Computed values

r²SCAN+rVV10 with HSE06 band edges predicts that R-3m RbLuS2(10-14) on P63/m LaBr3(10-10) has a valence offset (film less substrate) of 1.36 eV and a conduction offset (film less substrate) of 0.185 eV.